DFT results

trigonal MgCdHg2Te4 (P3m1)
functional: PET-OMat-S (machine-learned potential)
lowest optical phonon frequency at Γ (imaginary shown as negative): 18.96 cm^-1